Task: estimate the vdW-DF2 result for AlInSe2 (Cm).
Answer: Hill-averaged shear modulus GH 11.97 GPa, VRH Young's modulus 30.43 GPa, ΔH_mix relative to InSe (R3m) and AlSe (R3m) -12.88 meV atom⁻¹ and Poisson's ratio νH in the Hill approximation 0.272